Simulation summary

At the r²SCAN+SOC level, cubic SnNb<sub>3</sub> shows a density of states within about 0.4 eV of the Fermi level of 1.108 states/eV per atom.